Relaxed structures from a DFT study of the reaction O-H* + Sn(NMe2)4 → O-Sn(NMe2)3* + HNMe2 (first ligand exchange) on hydroxylated β-Ga2O3(010), with 5.8 terminal OH and 5.8 bridging OH per nm²

They can include metastable forms, forms that only their symmetry keeps from distorting, and reference structures, such as a clean host or a free molecule. Many lattices were held, and may come from another functional. Learned potentials proposed many of the starting structures, and made any amorphous part.

A slab (8 C, 48 Ga, 56 H, 4 N, 88 O and 1 Sn atoms), relaxed in r2SCAN+rVV10 with the first 64 atoms held:
205
Lattice="11.595 0 0 -2.9132 11.8541 0 0 0 30" pbc="T T F"
H 0.086 2.013 6
H 5.876 2.017 6.003
H 3.481 5.823 6.08
H 9.279 5.826 6.08
H 0.776 6.104 6.14
H 6.575 6.106 6.142
H 3.143 9.469 6.338
H 8.938 9.467 6.337
O 2.661 6.245 6.365
O 8.458 6.245 6.366
O -0.102 5.953 6.536
O 5.697 5.956 6.537
O 2.764 10.25 6.752
O 8.56 10.249 6.75
O -0.211 1.915 6.909
O 5.583 1.913 6.912
H -0.789 7.461 7.335
H 5.008 7.463 7.335
H 4.661 0.448 7.402
H 10.461 0.448 7.402
H -1.98 11.414 7.382
H 3.818 11.414 7.382
H 4.384 3.201 7.571
H 10.173 3.206 7.567
Ga 0.117 4.928 8.009
Ga 5.914 4.929 8.009
Ga 2.827 6.977 7.999
Ga 8.624 6.977 8
O 1.466 0.061 8.066
O 7.263 0.061 8.067
O -1.32 7.886 8.054
O 4.477 7.888 8.054
O 1.3 11.826 8.139
O 7.098 11.827 8.137
O 1.547 3.789 8.156
O 7.344 3.789 8.156
O 4.306 3.982 8.152
O 10.102 3.982 8.155
O 1.374 8.075 8.207
O 7.172 8.075 8.207
Ga 1.709 9.922 8.244
Ga 7.506 9.922 8.243
Ga 1.116 1.959 8.26
Ga 6.912 1.959 8.261
Ga 2.921 4.041 9.534
Ga 8.717 4.042 9.535
Ga 4.236 1.048 9.645
Ga 10.034 1.049 9.644
O 2.686 2.036 9.598
O 8.483 2.036 9.598
O 0.06 5.902 9.586
O 5.857 5.903 9.587
O 2.857 5.961 9.554
O 8.654 5.961 9.555
Ga -0.029 7.827 9.558
Ga 5.768 7.827 9.558
O 0.17 9.835 9.603
O 5.967 9.835 9.604
Ga -1.381 10.825 9.586
Ga 4.416 10.825 9.586
O 2.834 9.941 9.747
O 8.632 9.941 9.747
O 0.026 1.931 9.768
O 5.823 1.93 9.769
O 4.151 3.969 11.05
O -1.291 7.889 11.049
O 4.504 7.894 11.043
O 1.548 3.847 11.138
O 7.343 3.846 11.142
O 9.948 3.973 11.057
Ga -0.034 4.839 11.079
Ga 5.762 4.836 11.075
Ga 2.899 7.005 11.079
Ga 8.698 7.001 11.084
O 1.328 8.017 11.149
O 7.127 8.015 11.144
O 10.073 0.048 11.194
O 4.277 0.052 11.206
Ga 1.33 1.87 11.226
Ga 7.12 1.871 11.226
Ga 1.55 9.993 11.23
Ga 7.353 9.992 11.218
O -1.401 11.815 11.161
O 4.397 11.816 11.16
Ga 2.988 4.042 12.573
Ga 8.786 4.043 12.58
O 0.044 5.904 12.585
O 5.855 5.902 12.577
O 2.818 5.962 12.601
O 8.614 5.96 12.611
Ga -0.125 7.825 12.585
Ga 5.677 7.818 12.571
Ga 10.156 1.065 12.741
O 2.777 2.05 12.677
O 8.571 2.058 12.676
O 0.1 9.806 12.672
O 5.897 9.805 12.664
Ga -1.472 10.813 12.72
Ga 4.32 10.807 12.712
Ga 4.352 1.046 12.775
O 0.173 1.935 12.754
O 5.965 1.923 12.758
O 2.701 9.947 12.777
O 8.51 9.936 12.757
O 4.303 3.998 14.002
O 10.089 3.995 14.031
O -1.417 7.853 14.043
O 4.389 7.856 14.015
Ga 0.082 4.893 14.11
Ga 5.884 4.899 14.108
O 1.647 3.917 14.175
O 7.443 3.907 14.193
Ga 2.804 6.962 14.154
Ga 8.593 6.958 14.164
O 1.236 7.94 14.188
O 7.039 7.956 14.177
Ga 7.247 9.958 14.247
O 4.285 0.032 14.333
O 10.071 0.034 14.272
Ga 1.425 1.909 14.271
Ga 7.214 1.902 14.258
Ga 1.457 9.954 14.298
O -1.434 11.835 14.273
O 4.368 11.83 14.262
Ga 3.228 4.008 15.532
Ga 5.488 7.857 15.543
Ga 9.006 3.996 15.555
O 0.104 5.942 15.648
O 5.923 5.967 15.625
Ga -0.305 7.84 15.562
O 0.041 9.694 15.617
O 0.036 1.991 15.659
O 5.859 1.952 15.688
O 2.791 2.177 15.661
O 8.571 2.152 15.681
O 2.859 5.892 15.693
O 8.656 5.889 15.707
O 5.861 9.709 15.653
O 2.814 9.804 15.732
Ga 10.031 1.038 15.831
O 8.543 9.869 15.755
Ga -1.413 10.799 15.811
Ga 4.388 10.797 15.793
Ga 4.236 1.05 15.893
H 5.801 2.729 16.287
H -0.024 2.764 16.255
H -0.356 5.45 16.374
H 5.47 5.463 16.352
H 3.415 6.413 16.368
H 9.182 6.41 16.394
H 8.01 10.281 16.478
H 2.568 9.677 16.703
O 4.602 4.077 16.824
O 10.335 4.035 16.91
O -1.389 7.505 17.043
O 4.394 7.507 16.997
H 7.077 0.857 17.152
O 10.3 0.006 17.3
O 4.383 11.778 17.342
H 3.915 8.261 17.374
O 4.238 0.219 17.515
H -1.77 8.282 17.464
O -1.277 11.539 17.453
H 3.293 0.034 17.738
H 0.803 0.085 17.741
H 4.399 3.882 17.745
H 10.024 4.005 17.82
H 6.555 11.7 17.77
H 0.58 9.852 17.968
H 1.06 8.176 18.272
N 2.612 9.581 18.537
C 1.187 9.218 18.608
H 7.634 3.333 18.743
H 8.229 1.665 18.929
N 6.125 1.877 18.888
H 5.709 10.259 19.027
C 7.449 2.364 19.246
H 4.128 2.489 19.152
H 3.047 7.621 19.204
Sn 2.899 11.644 19.224
H 5.355 3.778 19.358
C 5.13 2.712 19.537
C 3.287 8.658 19.477
H 4.369 8.767 19.452
H 2.872 0.933 19.629
H 0.789 9.271 19.632
H 6.583 11.527 19.918
C 5.795 10.751 20.002
H 7.585 2.539 20.325
H -0.613 11.26 20.308
N 4.537 11.289 20.436
C 2.978 0.262 20.484
H 2.956 8.808 20.512
H 5.082 2.588 20.632
H 6.186 9.996 20.708
N 1.436 11.716 20.691
H 2.595 0.798 21.369
H 8.391 0.913 21.642
C 7.585 0.157 21.68
H 0.887 9.94 21.745
C 1.535 10.832 21.832
H 6.656 0.674 21.936
H 2.561 10.487 21.976
H 4.916 11.333 22.517
H 1.225 11.354 22.754

A slab (8 C, 48 Ga, 56 H, 4 N, 88 O and 1 Sn atoms), relaxed in r2SCAN+rVV10 with the first 64 atoms held:
205
Lattice="11.595 0 0 -2.9132 11.8541 0 0 0 30" pbc="T T F"
H 0.086 2.013 6
H 5.876 2.017 6.003
H 3.481 5.823 6.08
H 9.279 5.826 6.08
H 0.776 6.104 6.14
H 6.575 6.106 6.142
H 3.143 9.469 6.338
H 8.938 9.467 6.337
O 2.661 6.245 6.366
O 8.458 6.245 6.366
O -0.102 5.953 6.536
O 5.697 5.956 6.538
O 2.764 10.25 6.752
O 8.56 10.249 6.75
O -0.211 1.915 6.909
O 5.583 1.913 6.912
H -0.789 7.461 7.334
H 5.008 7.463 7.335
H 4.661 0.448 7.402
H 10.461 0.448 7.402
H -1.98 11.414 7.382
H 3.818 11.414 7.382
H 4.384 3.201 7.571
H 10.173 3.206 7.567
Ga 0.117 4.928 8.009
Ga 5.914 4.929 8.009
Ga 2.827 6.977 7.999
Ga 8.624 6.977 8
O 1.466 0.061 8.066
O 7.262 0.062 8.067
O -1.32 7.886 8.054
O 4.476 7.888 8.054
O 1.3 11.826 8.138
O 7.098 11.827 8.137
O 1.547 3.789 8.156
O 7.344 3.789 8.156
O 4.306 3.982 8.152
O 10.102 3.982 8.155
O 1.374 8.075 8.206
O 7.172 8.075 8.206
Ga 1.709 9.922 8.244
Ga 7.506 9.922 8.244
Ga 1.116 1.959 8.26
Ga 6.912 1.959 8.261
Ga 2.921 4.041 9.534
Ga 8.717 4.042 9.535
Ga 4.236 1.048 9.644
Ga 10.034 1.049 9.644
O 2.686 2.036 9.598
O 8.483 2.036 9.598
O 0.06 5.902 9.586
O 5.857 5.903 9.587
O 2.857 5.961 9.554
O 8.654 5.961 9.554
Ga -0.03 7.827 9.558
Ga 5.768 7.827 9.558
O 0.17 9.834 9.603
O 5.967 9.835 9.604
Ga -1.381 10.825 9.586
Ga 4.416 10.825 9.586
O 2.834 9.941 9.747
O 8.632 9.941 9.747
O 0.026 1.931 9.768
O 5.823 1.93 9.769
O 4.15 3.965 11.049
O -1.295 7.887 11.047
O 4.502 7.897 11.045
O 1.544 3.847 11.138
O 7.343 3.845 11.141
O 9.949 3.971 11.056
Ga -0.035 4.84 11.078
Ga 5.76 4.832 11.069
Ga 2.898 7.008 11.075
Ga 8.693 7 11.082
O 1.326 8.016 11.147
O 7.126 8.017 11.146
O 4.277 0.049 11.197
O 10.075 0.048 11.197
Ga 1.326 1.868 11.229
Ga 7.127 1.868 11.231
Ga 1.553 9.993 11.221
Ga 7.353 9.992 11.223
O -1.402 11.813 11.165
O 4.397 11.812 11.167
Ga 2.982 4.039 12.572
Ga 8.788 4.035 12.58
O 0.051 5.906 12.585
O 5.849 5.91 12.564
O 2.819 5.961 12.594
O 8.615 5.956 12.606
Ga -0.13 7.823 12.579
Ga 5.668 7.825 12.577
Ga 4.356 1.065 12.748
O 2.771 2.053 12.672
O 8.575 2.054 12.68
O 0.096 9.804 12.666
O 5.896 9.805 12.67
Ga -1.475 10.819 12.732
Ga 4.322 10.817 12.733
Ga 10.155 1.057 12.751
O 0.173 1.928 12.762
O 5.976 1.923 12.764
O 2.711 9.934 12.762
O 8.509 9.937 12.765
O 4.305 3.992 13.988
O 10.1 4.008 14.027
O -1.417 7.851 14.04
O 4.382 7.858 14.041
Ga 0.096 4.897 14.112
Ga 5.889 4.892 14.079
Ga 2.8 6.957 14.141
O 1.653 3.913 14.181
O 7.448 3.909 14.186
Ga 8.596 6.951 14.158
O 1.24 7.944 14.184
O 7.042 7.945 14.178
O 4.273 0.035 14.279
O 10.068 0.028 14.284
Ga 1.422 1.907 14.28
Ga 7.21 1.896 14.291
Ga 1.449 9.961 14.253
Ga 7.246 9.952 14.258
O -1.435 11.832 14.292
O 4.366 11.824 14.297
Ga 3.264 3.994 15.542
Ga 9.015 4 15.545
O 5.898 5.945 15.608
Ga -0.298 7.848 15.554
Ga 5.507 7.828 15.556
O 0.047 9.697 15.615
O 5.848 9.677 15.636
O 0.035 1.979 15.676
O 5.833 1.981 15.694
O 2.793 2.173 15.666
O 8.587 2.169 15.673
O 0.11 5.948 15.654
O 2.845 5.883 15.683
O 8.651 5.892 15.711
O 2.747 9.883 15.77
O 8.54 9.88 15.78
Ga -1.403 10.805 15.841
Ga 4.401 10.794 15.849
Ga 4.226 1.03 15.851
Ga 10.022 1.028 15.852
H -0.019 2.757 16.263
H 5.736 2.785 16.251
H 5.418 5.359 16.278
H 3.399 6.403 16.345
H -0.368 5.451 16.367
H 9.198 6.411 16.383
H 2.214 10.278 16.501
H 8.003 10.31 16.493
O 4.62 4.087 16.843
O 10.343 4.061 16.911
O -1.389 7.529 17.042
O 4.348 7.538 17.027
H -1.865 8.311 17.344
H 3.809 8.318 17.303
O 1.494 11.841 17.322
O 7.341 11.843 17.322
O -1.249 11.523 17.491
O 4.599 11.571 17.466
H 7.055 7.794 17.592
H 6.713 0.187 17.736
H 4.351 4.533 17.723
H 1.567 7.496 17.732
H 0.601 11.715 17.698
H 6.455 11.697 17.707
H 0.831 0.07 17.774
H 10.03 4.038 17.82
H 6.673 6.123 18.072
H 0.988 9.136 18.079
H 1.914 5.426 18.186
C 7.018 7.087 18.452
C 1.514 8.272 18.507
H 2.297 3.788 18.747
H 8.061 6.967 18.784
N 2.855 8.676 18.914
C 2.389 4.857 18.99
N 3.81 5.204 19.102
H 2.32 10.668 19.242
H 0.878 7.884 19.32
H 6.61 9.636 19.263
N 6.204 7.551 19.544
Sn 4.197 7.222 19.567
H 4.394 3.315 19.821
C 2.818 9.853 19.78
H 1.823 5.03 19.919
C 6.646 8.847 20.035
H 3.833 10.182 20.014
C 4.44 4.367 20.132
H 5.492 4.643 20.251
H 7.685 8.778 20.386
H 2.282 9.687 20.727
H 6.029 9.165 20.881
H 3.95 4.457 21.112
H 1.861 7.556 21.41
N 3.943 7.341 21.595
H 5.942 6.923 22.059
C 2.615 7.292 22.158
C 4.961 6.945 22.54
H 2.354 6.292 22.554
H 4.773 5.946 22.974
H 2.508 8.002 22.995
H 5.012 7.654 23.383

A slab (48 Ga, 32 H and 88 O atoms), relaxed in r2SCAN+rVV10 with the first 64 atoms held:
168
Lattice="11.595 0 0 -2.9132 11.8541 0 0 0 30" pbc="T T F"
H 0.086 2.013 6
H 5.876 2.017 6.003
H 3.481 5.823 6.08
H 9.279 5.826 6.08
H 0.776 6.104 6.14
H 6.575 6.106 6.142
H 3.143 9.469 6.338
H 8.938 9.467 6.337
O 2.661 6.245 6.366
O 8.458 6.245 6.366
O -0.102 5.953 6.536
O 5.697 5.956 6.538
O 8.56 10.249 6.75
O 2.764 10.25 6.752
O -0.211 1.915 6.909
O 5.583 1.913 6.912
H -0.789 7.461 7.334
H 5.008 7.463 7.335
H 4.661 0.448 7.402
H 10.461 0.448 7.402
H -1.98 11.414 7.382
H 3.818 11.414 7.382
H 4.384 3.201 7.571
H 10.173 3.206 7.567
Ga 0.117 4.928 8.009
Ga 5.914 4.929 8.009
Ga 2.827 6.977 7.999
Ga 8.624 6.977 8
O 1.466 0.061 8.066
O 7.262 0.062 8.067
O -1.32 7.886 8.054
O 4.476 7.888 8.054
O 1.3 11.826 8.138
O 7.098 11.827 8.137
O 1.547 3.789 8.156
O 7.344 3.789 8.156
O 4.306 3.982 8.152
O 10.102 3.982 8.155
O 1.374 8.075 8.206
O 7.172 8.075 8.206
Ga 1.709 9.922 8.244
Ga 7.506 9.922 8.244
Ga 1.116 1.959 8.26
Ga 6.912 1.959 8.261
Ga 2.921 4.041 9.534
Ga 8.717 4.042 9.535
Ga 4.236 1.048 9.644
Ga 10.034 1.049 9.644
O 2.686 2.036 9.598
O 8.483 2.036 9.598
O 0.06 5.902 9.586
O 5.857 5.903 9.587
O 2.857 5.961 9.554
O 8.654 5.961 9.554
Ga -0.03 7.827 9.558
Ga 5.768 7.827 9.558
O 0.17 9.834 9.603
O 5.967 9.835 9.604
Ga -1.381 10.825 9.586
Ga 4.416 10.825 9.586
O 2.834 9.941 9.747
O 8.632 9.941 9.747
O 0.026 1.931 9.768
O 5.823 1.93 9.769
O -1.293 7.887 11.047
O 4.503 7.891 11.046
O 7.344 3.847 11.142
O 1.545 3.851 11.139
O 4.152 3.971 11.054
O 9.95 3.972 11.056
Ga -0.036 4.846 11.088
Ga 5.764 4.837 11.077
Ga 2.899 7.003 11.079
Ga 8.695 7.001 11.08
O 1.327 8.013 11.148
O 7.123 8.012 11.145
O 4.275 0.048 11.196
O 10.076 0.046 11.193
Ga 1.326 1.875 11.223
Ga 7.123 1.872 11.23
Ga 1.555 9.99 11.222
Ga 7.346 9.988 11.217
O -1.404 11.818 11.159
O 4.394 11.815 11.165
Ga 2.984 4.047 12.575
Ga 8.792 4.037 12.586
O 0.047 5.901 12.603
O 5.845 5.902 12.583
O 2.817 5.965 12.606
O 8.615 5.956 12.601
Ga -0.127 7.818 12.582
Ga 5.665 7.82 12.58
Ga 4.356 1.065 12.745
Ga 10.149 1.059 12.74
O 2.771 2.059 12.668
O 8.57 2.053 12.672
O 0.1 9.801 12.662
O 5.891 9.806 12.661
Ga -1.476 10.805 12.709
Ga 4.318 10.818 12.729
O 0.164 1.939 12.759
O 5.973 1.928 12.765
O 2.708 9.935 12.766
O 8.504 9.932 12.757
O 4.295 3.994 14.019
O 10.097 3.982 14.029
O -1.423 7.875 14.027
O 4.374 7.862 14.037
Ga 0.075 4.899 14.146
Ga 5.885 4.886 14.105
Ga 8.595 6.965 14.143
Ga 1.417 1.907 14.249
O 1.643 3.917 14.181
O 7.444 3.902 14.196
Ga 2.791 6.963 14.157
O 1.23 7.95 14.195
O 7.031 7.95 14.172
Ga 7.236 9.954 14.245
O 4.276 0.034 14.275
O 10.079 0.032 14.272
Ga 7.228 1.9 14.285
Ga 1.441 9.958 14.258
O -1.419 11.828 14.253
O 4.369 11.829 14.289
Ga 3.203 4.004 15.535
O 2.783 2.163 15.65
Ga 9.02 4.018 15.574
O 5.891 5.95 15.63
Ga -0.33 7.844 15.565
Ga 5.491 7.846 15.554
O 0.036 9.704 15.638
O 5.844 9.695 15.617
O 5.849 1.965 15.693
O 8.625 2.166 15.659
O 2.846 5.895 15.701
O 8.626 5.909 15.675
O 0.077 5.952 15.68
Ga 4.227 1.037 15.837
Ga 10.051 1.03 15.84
O 0.108 1.962 15.775
O 2.733 9.898 15.778
O 8.532 9.888 15.786
Ga -1.415 10.811 15.804
Ga 4.392 10.803 15.841
H 5.774 2.754 16.265
H -0.44 5.445 16.382
H 5.438 5.453 16.356
H 3.38 6.412 16.383
H 9.146 6.419 16.375
H 0.682 1.568 16.472
H 2.193 10.31 16.496
H 7.977 10.338 16.475
O 4.536 4.04 16.889
O 10.154 4.294 17.024
O 4.418 7.513 17.042
O -1.464 7.574 17.017
H -1.994 8.35 17.231
O 1.499 0.002 17.303
H 10.645 3.506 17.281
O 1.486 11.847 17.311
O 7.322 11.823 17.308
H 4.027 8.292 17.45
O 4.584 11.528 17.481
H 0.615 11.728 17.723
H 6.431 11.687 17.689
H 6.706 0.147 17.768
H 4.241 4.067 17.804
H -2.251 11.739 17.781

A slab (6 C, 48 Ga, 49 H, 3 N, 88 O and 1 Sn atoms), relaxed in r2SCAN+rVV10 with the first 64 atoms held:
195
Lattice="11.595 0 0 -2.9132 11.8541 0 0 0 30" pbc="T T F"
H 0.086 2.013 6
H 5.876 2.017 6.003
H 3.481 5.823 6.08
H 9.279 5.826 6.08
H 0.776 6.104 6.14
H 6.575 6.106 6.142
H 3.143 9.469 6.338
H 8.938 9.467 6.337
O 2.661 6.245 6.365
O 8.458 6.245 6.366
O -0.102 5.953 6.536
O 5.697 5.956 6.537
O 2.764 10.25 6.752
O 8.56 10.249 6.75
O -0.211 1.915 6.909
O 5.583 1.913 6.912
H -0.789 7.461 7.335
H 5.008 7.463 7.335
H 4.661 0.448 7.402
H 10.461 0.448 7.402
H -1.98 11.414 7.382
H 3.818 11.414 7.382
H 4.384 3.201 7.571
H 10.173 3.206 7.567
Ga 0.117 4.928 8.009
Ga 5.914 4.929 8.009
Ga 2.827 6.977 7.999
Ga 8.624 6.977 8
O 1.466 0.061 8.066
O 7.263 0.061 8.067
O -1.32 7.886 8.054
O 4.477 7.888 8.054
O 1.3 11.826 8.139
O 7.098 11.827 8.137
O 1.547 3.789 8.156
O 7.344 3.789 8.156
O 4.306 3.982 8.152
O 10.102 3.982 8.155
O 1.374 8.075 8.207
O 7.172 8.075 8.207
Ga 1.709 9.922 8.244
Ga 7.506 9.922 8.243
Ga 1.116 1.959 8.26
Ga 6.912 1.959 8.261
Ga 2.921 4.041 9.534
Ga 8.717 4.042 9.535
Ga 4.236 1.048 9.645
Ga 10.034 1.049 9.644
O 2.686 2.036 9.598
O 8.483 2.036 9.598
O 0.06 5.902 9.586
O 5.857 5.903 9.587
O 2.857 5.961 9.554
O 8.654 5.961 9.555
Ga -0.029 7.827 9.558
Ga 5.768 7.827 9.558
O 0.17 9.835 9.603
O 5.967 9.835 9.604
Ga -1.381 10.825 9.586
Ga 4.416 10.825 9.586
O 2.834 9.941 9.747
O 8.632 9.941 9.747
O 0.026 1.931 9.768
O 5.823 1.93 9.769
O -1.295 7.89 11.046
O 4.504 7.89 11.047
O 1.544 3.847 11.136
O 7.344 3.852 11.138
O 4.15 3.972 11.053
O 9.949 3.972 11.055
Ga -0.035 4.839 11.077
Ga 5.76 4.84 11.081
Ga 2.898 7.003 11.08
Ga 8.695 7.004 11.08
O 1.326 8.014 11.147
O 7.124 8.015 11.148
O 4.279 0.043 11.191
O 10.07 0.047 11.196
Ga 1.326 1.868 11.226
Ga 7.125 1.874 11.224
Ga 1.553 9.987 11.226
Ga 7.353 9.991 11.222
O -1.401 11.811 11.168
O 4.395 11.817 11.161
Ga 2.982 4.04 12.576
Ga 8.783 4.044 12.575
O 0.048 5.907 12.582
O 5.845 5.905 12.59
O 2.815 5.96 12.602
O 8.611 5.962 12.604
Ga -0.13 7.824 12.58
Ga 5.666 7.822 12.581
Ga 4.355 1.066 12.733
Ga 10.147 1.058 12.748
O 5.964 1.945 12.747
O 2.771 2.054 12.666
O 8.569 2.062 12.677
O 0.098 9.799 12.672
O 5.895 9.802 12.666
Ga -1.471 10.816 12.735
Ga 4.321 10.813 12.716
O 0.169 1.922 12.754
O 2.714 9.924 12.768
O 8.51 9.936 12.763
O 4.293 3.994 14.008
O 10.084 4.008 14.021
O -1.416 7.848 14.04
O 4.373 7.855 14.039
Ga 0.084 4.89 14.103
Ga 5.87 4.9 14.122
O 4.273 0.024 14.249
O 1.645 3.914 14.17
O 7.435 3.917 14.195
Ga 2.798 6.938 14.162
Ga 8.591 6.956 14.157
O 1.252 7.948 14.2
O 7.031 7.943 14.186
O 10.061 0.025 14.279
Ga 1.415 1.91 14.269
Ga 7.2 1.914 14.267
Ga 7.249 9.948 14.256
Ga 1.46 9.954 14.272
O -1.428 11.832 14.297
O 4.357 11.842 14.259
Ga 9.004 4.006 15.545
O 0.014 2.004 15.639
Ga 3.237 3.988 15.559
O 0.111 5.942 15.638
Ga -0.304 7.833 15.559
Ga 5.473 7.846 15.565
O 0.048 9.679 15.627
O 5.842 9.692 15.632
O 5.84 1.974 15.69
O 2.768 2.162 15.661
O 8.577 2.167 15.677
O 2.861 5.872 15.704
O 8.641 5.897 15.707
O 5.888 5.952 15.661
Ga 4.221 1.018 15.816
Ga 10.022 1.031 15.839
O 8.568 9.874 15.761
O 2.735 9.967 15.84
Ga -1.369 10.807 15.842
Ga 4.41 10.835 15.817
H -0.031 2.77 16.243
H 5.645 2.83 16.156
H -0.352 5.445 16.361
H 5.46 5.446 16.398
H 3.385 6.391 16.395
H 9.184 6.411 16.386
H 8.026 10.288 16.475
H 2.179 10.419 16.533
O 4.569 4.002 16.877
O 10.336 4.066 16.896
O -1.378 7.495 17.049
O 4.368 7.54 17.034
H 7.307 0.83 17.209
O 10.325 -0.001 17.311
H 3.883 8.314 17.34
O 1.241 11.82 17.253
O 4.7 11.776 17.336
H -1.786 8.275 17.439
O -1.457 11.591 17.495
H 4.374 3.406 17.667
H 6.525 11.685 17.689
H -2.383 11.827 17.712
H 10.052 4.066 17.815
H 1.406 3.101 18.349
H -0.065 2.103 18.38
H 5.971 1.1 18.569
H 6.345 2.838 18.714
H 0.192 9.209 18.762
Sn 3.076 0.604 18.862
N 4.316 2.314 19.04
C 0.738 2.529 19.006
C 5.744 2.009 19.125
H 2.464 10.214 19.316
H -1.226 9.841 19.632
H 0.263 3.247 19.697
C -0.152 9.649 19.718
N 1.469 1.529 19.751
H 4.553 4.242 19.84
H 11.422 0.148 19.908
C 3.975 3.328 20.039
H 2.916 3.576 20
N 0.561 10.862 20.09
H 6.075 1.862 20.165
C 1.981 10.579 20.242
C 0.578 0.681 20.521
H -0.009 8.886 20.495
H 2.522 11.47 20.569
H 2.119 9.806 21.01
H 4.206 3.003 21.064
H -1.758 11.8 21.088
H 0.019 1.296 21.243

A slab (6 C, 48 Ga, 49 H, 3 N, 88 O and 1 Sn atoms), relaxed in r2SCAN+rVV10 with the first 64 atoms held:
195
Lattice="11.595 0 0 -2.9132 11.8541 0 0 0 30" pbc="T T F"
H 0.086 2.013 6
H 5.876 2.017 6.003
H 3.481 5.823 6.08
H 9.279 5.826 6.08
H 0.776 6.104 6.14
H 6.575 6.106 6.142
H 3.143 9.469 6.338
H 8.938 9.467 6.337
O 2.661 6.245 6.365
O 8.458 6.245 6.366
O -0.102 5.953 6.536
O 5.697 5.956 6.537
O 2.764 10.25 6.752
O 8.56 10.249 6.75
O -0.211 1.915 6.909
O 5.583 1.913 6.912
H -0.789 7.461 7.335
H 5.008 7.463 7.335
H 4.661 0.448 7.402
H 10.461 0.448 7.402
H -1.98 11.414 7.382
H 3.818 11.414 7.382
H 4.384 3.201 7.571
H 10.173 3.206 7.567
Ga 0.117 4.928 8.009
Ga 5.914 4.929 8.009
Ga 2.827 6.977 7.999
Ga 8.624 6.977 8
O 1.466 0.061 8.066
O 7.263 0.061 8.067
O -1.32 7.886 8.054
O 4.477 7.888 8.054
O 1.3 11.826 8.139
O 7.098 11.827 8.137
O 1.547 3.789 8.156
O 7.344 3.789 8.156
O 4.306 3.982 8.152
O 10.102 3.982 8.155
O 1.374 8.075 8.207
O 7.172 8.075 8.207
Ga 1.709 9.922 8.244
Ga 7.506 9.922 8.243
Ga 1.116 1.959 8.26
Ga 6.912 1.959 8.261
Ga 2.921 4.041 9.534
Ga 8.717 4.042 9.535
Ga 4.236 1.048 9.645
Ga 10.034 1.049 9.644
O 2.686 2.036 9.598
O 8.483 2.036 9.598
O 0.06 5.902 9.586
O 5.857 5.903 9.587
O 2.857 5.961 9.554
O 8.654 5.961 9.555
Ga -0.029 7.827 9.558
Ga 5.768 7.827 9.558
O 0.17 9.835 9.603
O 5.967 9.835 9.604
Ga -1.381 10.825 9.586
Ga 4.416 10.825 9.586
O 2.834 9.941 9.747
O 8.632 9.941 9.747
O 0.026 1.931 9.768
O 5.823 1.93 9.769
O -1.295 7.89 11.047
O 4.504 7.888 11.048
O 1.543 3.849 11.138
O 7.343 3.85 11.138
O 4.149 3.973 11.055
O 9.947 3.969 11.056
Ga -0.038 4.838 11.076
Ga 5.76 4.84 11.08
Ga 2.897 7.002 11.082
Ga 8.694 7.004 11.081
O 1.325 8.013 11.146
O 7.123 8.015 11.148
O 4.275 0.043 11.189
O 10.073 0.048 11.195
Ga 1.327 1.871 11.227
Ga 7.128 1.871 11.224
Ga 1.555 9.987 11.221
Ga 7.35 9.991 11.221
O -1.401 11.814 11.166
O 4.396 11.813 11.167
Ga 2.98 4.045 12.579
Ga 8.78 4.043 12.577
O 0.044 5.904 12.582
O 5.846 5.904 12.588
O 2.813 5.965 12.609
O 8.617 5.962 12.605
Ga -0.131 7.82 12.58
Ga 5.666 7.821 12.583
Ga 4.354 1.071 12.726
Ga 10.15 1.063 12.746
O 5.97 1.933 12.747
O 2.77 2.058 12.669
O 8.568 2.057 12.677
O 0.096 9.8 12.668
O 5.894 9.803 12.665
Ga -1.474 10.818 12.73
Ga 4.322 10.817 12.733
O 0.171 1.927 12.757
O 2.715 9.925 12.76
O 8.51 9.936 12.762
O 4.285 4.001 14.011
O 10.087 4.001 14.023
O -1.415 7.854 14.044
O 4.382 7.856 14.047
Ga 0.082 4.891 14.105
Ga 5.87 4.895 14.117
O 4.265 0.023 14.24
O 1.643 3.914 14.183
O 7.44 3.92 14.186
Ga 2.802 6.952 14.168
Ga 8.596 6.955 14.158
O 1.242 7.944 14.189
O 7.039 7.942 14.184
Ga 1.448 9.952 14.248
O 10.065 0.03 14.274
Ga 1.41 1.911 14.277
Ga 7.202 1.906 14.276
Ga 7.247 9.953 14.251
O -1.432 11.832 14.295
O 4.354 11.829 14.298
Ga 8.999 4 15.544
O 5.812 2.015 15.639
Ga 3.232 3.994 15.565
O 0.11 5.943 15.639
Ga -0.297 7.836 15.56
Ga 5.498 7.843 15.567
O 0.052 9.688 15.632
O 5.854 9.696 15.613
O 0.016 1.983 15.661
O 2.765 2.159 15.67
O 8.569 2.163 15.672
O 2.86 5.889 15.712
O 5.894 5.944 15.654
O 8.649 5.896 15.71
Ga 4.228 1.028 15.792
Ga 10.007 1.031 15.837
O 2.72 9.913 15.783
O 8.557 9.885 15.771
Ga -1.382 10.799 15.832
Ga 4.392 10.791 15.843
H 5.638 2.854 16.139
H -0.05 2.767 16.241
H -0.35 5.449 16.365
H 5.455 5.443 16.39
H 3.382 6.394 16.406
H 9.19 6.404 16.391
H 2.17 10.313 16.499
H 8.008 10.299 16.481
O 4.555 4.027 16.884
O 10.335 4.056 16.892
O -1.357 7.505 17.059
O 4.428 7.539 17.056
O 4.271 0.024 17.274
O 7.345 11.843 17.308
H -1.761 8.282 17.458
H 4.059 8.325 17.473
O 4.596 11.454 17.511
O -1.38 11.571 17.497
H 4.359 3.483 17.716
H 6.475 11.669 17.717
H -2.283 11.837 17.75
H 10.05 4.023 17.81
H 3.778 11.847 17.838
H 6.085 1.708 18.099
H 0.086 2.261 18.378
H 1.575 3.221 18.535
H 0.97 9.551 18.556
Sn 3.16 0.647 18.844
C 5.79 2.155 19.048
N 4.349 2.411 19.074
C 0.861 2.599 19.088
H 6.333 3.108 19.133
C 1.361 9.8 19.547
H 2.455 9.942 19.456
H 11.364 0.269 19.714
N 1.527 1.5 19.752
H 0.36 3.249 19.825
H 6.137 1.511 19.874
H 4.539 4.223 20.124
N 0.667 10.951 20.088
C 4.045 3.248 20.237
H 1.199 8.928 20.198
H 2.973 3.408 20.337
C 0.573 0.61 20.391
H -1.831 11.582 20.788
H 0.085 1.13 21.228
H 4.404 2.804 21.18
C 1.086 11.279 21.437
H 2.166 11.499 21.522
H 3.449 0.297 21.807
H 0.874 10.441 22.117
